Calculated properties

EuGd2Te4 in P2/m by r2SCAN+rVV10 -> magnetic moment per atom 3.00 μB per atom
tetragonal Fe₂PtW in P4/mmm by r2SCAN -> magnetic moment per atom 0.00 μB per atom
melilite-type Ba₂Ge₂MnO₇ by r2SCAN+U -> magnetic moment per atom 0.00 μB per atom
cubic AgCoSc₄ in F-43m by r2SCAN -> magnetic moment per atom 0.03 μB per atom
tetragonal CrFe₂Pt in I-4m2 by r2SCAN -> magnetic moment per atom 0.69 μB per atom
orthorhombic CSbV₃ in Cmcm by r2SCAN -> magnetic moment per atom 0.00 μB per atom
V5Zn2 in I4/mmm by r2SCAN -> magnetic moment per atom 0.00 μB per atom
Mg4MnSe5 in Cm by r2SCAN+rVV10 -> magnetic moment per atom 0.00 μB per atom
cubic MnTe₄Y₂ in Fd-3m by r2SCAN+rVV10 -> magnetic moment per atom 0.00 μB per atom
tetragonal Ga₂Ir₄MgMn in P4/mmm by r2SCAN -> magnetic moment per atom 0.00 μB per atom
orthorhombic CuPaRbS₃ in Cmcm by r2SCAN+rVV10 -> magnetic moment per atom 0.00 μB per atom
orthorhombic Mo₂RhTi₅ in Pbam by r2SCAN -> magnetic moment per atom 0.14 μB per atom
cubic InSc₂Zn in Fm-3m by r2SCAN -> magnetic moment per atom 0.04 μB per atom
orthorhombic CoRh₃V₂ in Cmmm by r2SCAN -> magnetic moment per atom 0.04 μB per atom
monoclinic C₂FeO₆Tl₂ in C2/m by r2SCAN+U+rVV10 -> magnetic moment per atom 0.00 μB per atom
orthorhombic FeGa₄RhY₂ in Amm2 by r2SCAN -> magnetic moment per atom 0.00 μB per atom
monoclinic CPdV₃ in C2/m by r2SCAN -> magnetic moment per atom 0.00 μB per atom
tetragonal Hf₂IrNb in P4/mmm by r2SCAN -> magnetic moment per atom 0.00 μB per atom
monoclinic Br₂Cl₄Cs₂Pa in C2/m by r2SCAN+rVV10 -> magnetic moment per atom 0.11 μB per atom
tetragonal CGe₂Mn₆N in P-4m2 by r2SCAN -> magnetic moment per atom 0.00 μB per atom
Li4Mn3Sn5O16 in Cm by r2SCAN+U -> magnetic moment per atom 0.18 μB per atom
triclinic Cl₈CuLi₂Pu in P-1 by r2SCAN+U+rVV10 -> magnetic moment per atom 0.00 μB per atom
KBa2WO6 in P21/c by r2SCAN -> magnetic moment per atom 0.10 μB per atom
hexagonal FeS₈Ta₄ in P6₃/mmc by r2SCAN -> magnetic moment per atom 0.26 μB per atom
monoclinic Ba₂O₆PuY in C2/m by r2SCAN -> magnetic moment per atom 0.00 μB per atom
Sc3MnGa2 in Cmmm by r2SCAN -> magnetic moment per atom 0.49 μB per atom
monoclinic Cr₃Ni₇ in C2/m by r2SCAN -> magnetic moment per atom 0.00 μB per atom
tetragonal Ni₁₅Sb₄Ti in P4/mmm by r2SCAN -> magnetic moment per atom 0.04 μB per atom
Ti5Ga3O in P63/mcm by r2SCAN -> magnetic moment per atom 0.00 μB per atom
monoclinic CeCr₂O₈Tl in C2/m by r2SCAN+U -> magnetic moment per atom 0.08 μB per atom
cubic Br₆Cs₂EuLi in Fm-3m by r2SCAN+rVV10 -> magnetic moment per atom 0.00 μB per atom
orthorhombic CrMnP₂ in Pmn2₁ by r2SCAN -> magnetic moment per atom 0.25 μB per atom